Calculated properties

r²SCAN+rVV10 run on Rh(111) surface carrying 1.3 adsorbed chlorine atoms per nm², with no termination before adsorption, reaction Cl(g) → Cl(surface), 0.75 nm² cell (remark: this method missed its lab check; its electronic state is in doubt; r2SCAN+rVV10's magnetism here may be an artefact) finished: average reaction energy from zero to this coverage = -3.75 eV
HSE06 ΔSCF on r²SCAN+rVV10 geometries run on hydroxylated monoclinic HfO2(-111), with 2.3 terminal OH, 2.3 bridging OH and 2.3 H2O per nm², O atom (bonded to H and C; donating an H bond to O) of intact adsorbed acetic acid, coverage 0.76 per nm² (remark: its lab check passed, but had no case like this; at best metastable, as a reacted form is lower) finished: O 1s BE (vs. E_vac of the adsorbate-free surface, one-point calibration to experiment) = 538.09 eV, O 1s core-level shift with respect to the substrate line = 3.36 eV
G0W0@ωB97X-D3(BJ)//ωB97X-D3(BJ) run on gaseous Hf(NHMe)(OMe)3, name: trimethoxo(methylamido)hafnium (remark: not checked against measurements) finished: electron binding energy of occupied level 13, numbered downward from the highest with degenerate levels taken together = 21.0 eV, electron binding energy of occupied level 14, numbered downward from the highest with degenerate levels taken together = 21.7 eV, electron binding energy of occupied level 15, numbered downward from the highest with degenerate levels taken together = 26.1 eV, electron binding energy of occupied level 16, numbered downward from the highest with degenerate levels taken together = 29.9 eV
B3LYP-D4/C-PCM run on third intermediate of the wet etch of Si₃N₄ by aqueous H3PO4, for cleavage of the Si-N bond of the cluster Si(NH2)3-NH2, 4 further explicit waters, etchant at 1 mol/L, associative path; at this point: adduct finished: length of the Si–N bond to the leaving group = 1.857 Å, new Si–O bond length = 1.637 Å, ∠(new ligand–central atom–leaving group) = 112 degrees
HSE06 hybrid DFT run on zircon-type ZrSiO4, substitutional P impurity at the Si site (P(Si)), net spin 1 μB at charge 0 and 0 μB at charge -1, in a metastable form at charge 0 (remark: one charge is never the lowest (negative U); it has rearranged away from the named sites; such energies were too low in their lab check) finished: E_abs for electron photoemission to the conduction band from q = -1 (vertical) = 4.71 eV, vertical optical emission energy, defect to valence band, charge -1 before capture = 1.75 eV
transition-state theory on HSE06-D3(BJ) on r²SCAN+rVV10 geometries run on one He atom on free-standing monolayer 1H-MoS2 with a vacancy of one Mo and three of its S neighbours (cut from the upper face) (remark: not checked against measurements; the defect has reconstructed, with an atom moved to another site; rough, by a factor of ten or more; no tunnelling) finished: log10 of the permeation rate per pore in s⁻¹ from the gas at 1 bar and 25 °C = -28.2, log10 of the permeation rate per pore in s⁻¹ from the gas at 1 bar and 400 °C = -8.7
HSE06 ΔSCF on r²SCAN+rVV10 geometries run on hydroxyl-covered (0001) face of alpha-Al2O3 bearing 15.3 bridged OH groups per square nanometre, N atom (in a molecule with no bond to the surface; bonded to 2 C and Zr; accepting an H bond from O; one of 3 alike) of intact adsorbed ZrCp(NMe2)3, coverage 0.73 per nm² (remark: not checked against measurements) finished: nitrogen 1s core-level binding-energy shift relative to gas-phase CpZr(NMe2)3 N bonded to 2 C and Zr, averaged over 3 atoms = -0.98 eV
r²SCAN+rVV10//rev-vdW-DF2 run on the reaction N2H4* → 2 NH2* on Ru(0001) precovered with 9.8 CO per nm², 1.02 nm² cell (remark: the same calculation in rev-vdW-DF2 missed its lab check on clean surfaces' barriers) finished: energy barrier for the surface reaction from the adsorbed initial state = 0.91 eV, reverse activation energy relative to the separately adsorbed products = 2.06 eV, TS energy shift, covered minus clean surface, gas-referenced = -0.08 eV
optB88-vdW//rev-vdW-DF2 run on reaction Al(N(CH3)2)Br2* → Al(N(CH3)2)Br* + Br* on Al-terminated D023-ZrAl3(110) (remark: the same calculation in rev-vdW-DF2 missed its lab check) finished: energy barrier for the surface reaction from the adsorbed initial state = 0.08 eV, transition-state energy referenced to the vapour-phase reactant = -2.69 eV
HSE06 hybrid DFT run on W_Ga near the a-HfO2/a-InGa3Zn2O8 interface, 0.9 Å into the amorphous InGa3Zn2O8 from interface 2, at a site bonded to 4 O (remark: one site in one model; shallow levels aren't counted; includes a wider rearrangement of the stack) finished: equilibrium trap charge state with EF at Ev of a-InGa3Zn2O8 = 3 e, equilibrium charge state at EF = EC in a-InGa3Zn2O8 = 2 e
HSE06 on r²SCAN geometries run on a-InGaZnO (In:Ga:Zn = 3:1:1), In atom (bonded to 6 O; 3.76 Å from the defect) (the higher in coupling of 2 such) at an O vacancy holding two H (charge 0; as two H on metals; the missing O was bonded to 4 In; nearest metals In at 2.1 Å, In at 2.2 Å, In at 2.4 Å, In at 2.6 Å and In at 3.8 Å) (remark: such values missed their lab check, which had only other elements; a learned potential made the glass; the structure isn't a minimum in HSE06) finished: ¹¹⁵In NQCC (C_Q) = 232 MHz
r²SCAN+rVV10 run on hydrogen-passivated Si(100)-2×1 surface with a single H on every dimer atom, surface Si atom (bonded to H and 2 Si; level with the adsorbate-free surface's top heavy atom) beside intact adsorbed OH, coverage 0.85 per nm² (remark: a bond of the surface opens) finished: Si–H bond length = 1.49 Å, bonded Si–Si distance = 2.32 Å
r²SCAN+rVV10 run on ZnF2(110) with a single ZnF2 unit added, reaction Zn* + 2 F* + 2 PMe3(g) → ZnF2(PMe3)2(g) at the added Zn atom (originally bonded to 5 F), 1.65 nm² cell (remark: not checked against measurements) finished: ΔE_overall per atom removed = 0.44 eV
HSE06 hybrid DFT run on gallium nitride, Ca-Cd pair (Ca(Ga)–Cd(Ga)), in its lowest form at each charge (remark: the spin is unsure; not checked against measurements) finished: lowest eigenvalue of the elastic dipole tensor in charge state 0 (positive for lattice expansion) = 18.7 eV, median of the three elastic dipole tensor eigenvalues for the defect with charge 0 (positive when the crystal tends to expand) = 27.3 eV, elastic dipole tensor, max. principal value (q = 0, > 0 for expansion) = 27.8 eV
PBE0-D3(BJ)//ωB97X-D3(BJ) run on gas-phase addition MoO2(acac)2 + N2H4 → MoO(NH2NH)(acac)2(OH), acac: acetylacetonate (remark: not checked against measurements) finished: 298 K reaction enthalpy = -15.0 kJ/mol
rev-vdW-DF2 run on HI adsorbed on Al-terminated γ-TiAl(110) precovered with 7.3 I per nm², 1.37 nm² cell (remark: this method missed its lab check on clean surfaces; the surface itself rearranges; the layer rearranges into a lower form than its reference; the layer has a lower arrangement that the search missed; the search may have missed a lower arrangement of the layer; may include a further rebuilding of the surface) finished: binding energy to the surface (negative if bound) = -0.31 eV, adsorption energy difference from the bare surface (positive if weaker) = -0.02 eV
r²SCAN on r²SCAN+rVV10 geometries run on hydroxylated hexagonal La2O3(0001) surface at a coverage of 10.0 OH nm⁻², surface O atom (bonded to 3 La, and to Al of the adsorbate; 0.7 Å below the adsorbate-free surface's top heavy atom) beside the adsorbed product of the step O-AlMe(OiPr)* + H2O → O-Al(OH)(OiPr)* + CH4 (earlier: AlMe2(OiPr) monomer binds at O-H and loses Me as CH4), coverage 0.83 per nm² (remark: one of several forms of this termination; the surface is metastable, as it has a lower form; the product may have lower forms; a little less sure, as it converged slowly) finished: atoms-in-molecules (AIM) charge on O with the core vacancy present and its charge counted = -0.89 e
ωB97M-V/SMD//B3LYP-D4 run on aqueous oxidation of the Si-H bond of Si-H on the dimer of a nine-atom cage cut from Si(100) and capped with H (a cluster model of silicon) by H2O2 with HCl, 3 further explicit waters, etchant at 1 mol/L, its parts already together, one-step oxidation (remark: this method missed its lab check; probably too high, as this functional overestimates saddles with a long O-O bond) finished: ΔG‡ relative to separated reactants for Si-O bond formation, H-O bond formation, Si-H bond breaking, O-O bond breaking and H transfer, 25 °C = 134.6 kJ/mol
r2SCAN meta-GGA run on Sb on the Si site at the tetragonal MoSi2(110)/Ti(0001) coincidence interface, substituting on the most open Si site, one solute atom per 0.71 nm², matched at 4:9 surface cells, rotated by 0.1°, Ti strained by 2.8% and 2.5% (remark: not checked against measurements; an idealized interface, with no sites tried inside the Ti; a lower structure may exist; a lower, rearranged form isn't counted) finished: segregation energy from substitutional solution in the MoSi2 bulk (negative when the solute is bound) = -0.94 eV
optB88-vdW on rev-vdW-DF2 geometries run on bare wurtzite ZnO(10-10), ordered monolayer of the thiol C12H10S (R-SH → RS* + H*, R = biphenyl-4-yl, H* on a surface anion), 2.98 molecules per nm², 1 per cell (remark: not checked against measurements) finished: monolayer formation energy per molecule from the uncoated substrate and the vapor (negative values favorable) = -2.98 eV
r2SCAN meta-GGA run on Al at the Σ7 (321)[-111] symmetric tilt grain boundary in fcc Ir, one solute atom per 0.83 nm² (remark: only its sign was checked against measurements) finished: Rice-Wang change in work of separation per solute atom, solute left in its as-cleaved position (negative if embrittling) = -0.42 eV, change in the Griffith work of interfacial separation due to the solute (solute left at the site where cleavage finds it) = -0.08 J m⁻²
LAK on r²SCAN geometries run on a-InGaZnO (In:Ga:Zn = 4:1:1), In atom (bonded to 5 O; to 6 O without the defect; 2.52 Å from the defect) at an O vacancy (charge 0; the missing O was bonded to 3 In; nearest metals In at 1.7 Å, In at 2.1 Å, In at 2.5 Å, In at 3.1 Å and In at 3.1 Å) (remark: such values missed their lab check, which had only other elements; a learned potential made the glass; it may ionize in a larger cell) finished: ¹¹⁵In NQCC (C_Q) = 99 MHz
r²SCAN+rVV10 run on a shorted capacitor of tetragonal (P4mm) BaTiO3 (001) between Pt(001) electrodes, 17 cation planes thick, ending in TiO2, fcc Pt strained to fit the film, abrupt single-domain model, with Hf in place of all the outermost cations at its top interface, polarized toward the top interface, reached by spontaneous reversal from the opposite polarity (remark: the same calculation in HSE06 missed its lab check) finished: electron injection barrier at the electrode from which the polarization points away = 0.39 eV, φBn at the interface where P points from the film into the electrode = 0.59 eV, hole barrier height for polarization directed away from the interface = 1.84 eV, Φp (P pointing toward the interface) = 1.64 eV
r²SCAN-D4//ωB97X-D3(BJ) run on gas-phase dissociation AlMe2(NC4H8) → AlMe(NC4H8) + CH3, ligand: pyrrolidino (remark: not checked against measurements) finished: BDE(0 K) = 3.28 eV
rev-vdW-DF2 run on CH3CH2OH adsorbed on the Mo(110) surface precovered with 5.3 × 10^14 I atoms/cm², 1.12 nm² cell (remark: the layer rearranges into a higher form than its reference, and a lower one may exist) finished: Bader charge on the adsorbate (net) = -0.02 e, adsorbate-induced work function change = -0.45 eV, highest unscaled harmonic adsorbate frequency ω_max = 3467 cm⁻¹
r2SCAN meta-GGA run on CdTe (F-43m) with N on 1.56% of the Te sites (2.3×10²⁰ cm⁻³), periodic array of neutral dopants, at the undoped r2SCAN+rVV10 lattice, no spin-orbit coupling (remark: the same calculation in HSE06 missed its lab check) finished: doping-induced increase in optical bandgap = 0.031 eV, m*h,opt = 0.626 m0, Drude plasma frequency = 0.705 eV
HSE06 hybrid DFT run on bixbyite yttrium oxide, substitutional Ni impurity at the Y site (Ni(Y)), on the Y site with 6 O neighbours at a mean 2.28 Å, net spin 1 μB at charge +2 and 0 μB at charge +1, in a metastable form at charge +2 (remark: the same atoms are lower as another defect; from an extrapolated curve; such barriers missed their lab check, and real ones can be far lower) finished: classical barrier for electron capture at charge state +2 (configuration-coordinate diagram) = 1.94 eV
RPBE//rev-vdW-DF2 run on SiH3SiHSiH3 adsorbed on Co/Si-terminated CoSi(100) precovered with 1.9 ethylcyclopentadienyl groups per square nanometre, 1.56 nm² cell (remark: the same calculation in rev-vdW-DF2 missed its lab check on clean surfaces) finished: formation energy w.r.t. SiH4(g) + H2(g) = -1.25 eV
r²SCAN with half a core hole run on amorphous In-Ga-Zn oxide (In:Ga:Zn = 2:3:1), mean spectrum of 8 random O atoms, defect-free, quenched sample 2, 1 eV broadening, energy scale calibrated to ZnO's measured peak (remark: not checked against measurements; a learned potential made the glass) finished: cross section at the 1st of 2 maxima in the O K-edge NEXAFS spectrum = 0.95 Mb, peak absorption cross section at the oxygen K edge (2nd peak out of 2) = 1.01 Mb
LAK ΔSCF on r²SCAN geometries run on amorphous ternary oxide containing indium and zinc in a mole ratio of 1 to 3, Zn atom (neighbours O at 1.90, 2.01 and 2.05 Å; H at 1.62 Å; nearest metal Zn at 2.97 Å; 1.62 Å from the defect) at an O vacancy holding one H (charge -1; as H on metal; the missing O was bonded to 2 In and 1 Zn; nearest metals Zn at 1.9 Å, In at 2.1 Å, In at 2.2 Å, Zn at 2.6 Å and Zn at 2.9 Å) (remark: not checked against measurements; a learned potential made the glass; it may ionize in a larger cell; metals trap two of the electrons, and in HSE06 such forms are almost never as stable as charge +1; without the cell's charged background, about 0.2 eV higher per unit of positive charge) finished: Zn 2p core-level shift (CLS) from the mean Zn binding energy in the pristine film = -0.12 eV
RPBE//rev-vdW-DF2 run on bond scission of adsorbed SiHCl3 that gives SiCl3* and H* on copper (111) finished: transition-state energy referenced to the vapour-phase reactant = 0.84 eV
r²SCAN+rVV10 run on α-cristobalite SiO2(101) surface with 4.9 single silanol groups/nm², reaction O-SiH2Me* + NH3 → O-SiHMe(NH2)* + H2 (co-reactant's ligand exchange; following O-H* + SiH3Me → O-SiH2Me* + H2; the grafted Si is bonded to one O of the surface), 1.63 nm² cell finished: lower limit on νi of the TS imaginary mode = 583 cm⁻¹